DFT results

- (010)-oriented ordered Mg₀.₇₅Zn₀.₂₅O surface (Cm), t_film = 8.2 Å: r2SCAN+D3(BJ) conduction band minimum below the vacuum level 2.62 eV
- (110)-oriented Zn₂PAt surface (I-42d), t_film = 4.2 Å: DFT-HSE06 conduction band minimum below the vacuum level 3.08 eV
- (001)-oriented AgCuF₃ surface (Pnma), t_film = 11.0 Å: DFT-HSE06 (remark: doubtful) conduction band minimum below the vacuum level 4.71 eV
- (100)-oriented Cs₂SbOF₅ surface (I4mm), t_film = 9.5 Å: PBEsol+D3(BJ) conduction band minimum below the vacuum level 2.45 eV
- Cs2NaScH6 (Fm-3m), (110) surface, 12.5 Å film: DFT-HSE06 conduction band minimum below the vacuum level 1.66 eV
- (110)-oriented SrGeN₂ surface (I-42d), t_film = 4.0 Å: vdW-DF-cx conduction band minimum below the vacuum level 1.81 eV
- (010)-oriented In₂Ga₂BAs₅ surface (Cm), t_film = 7.9 Å: DFT-r2SCAN conduction band minimum below the vacuum level 4.05 eV
- ZrS2, Se substituting for S in a sheet, 5.56% Se: r2SCAN+rVV10 conduction band minimum below the vacuum level 5.25 eV
- CdSn₅O₆ (Pm), atomically thin sheet, number of layers: 1: PBEsol+D3(BJ) (remark: doubtful) conduction band minimum below the vacuum level 3.21 eV
- AgInSTe (Cc), (010) surface, 8.6 Å film: DFT-r2SCAN conduction band minimum below the vacuum level 4.22 eV
- Mg2C3 (Pnnm), (001) surface, 9.3 Å film: HISS conduction band minimum below the vacuum level 2.21 eV
- (110)-oriented CaBiO₂I surface (Cmcm), t_film = 10.5 Å: DFT-HSE06 conduction band minimum below the vacuum level 1.94 eV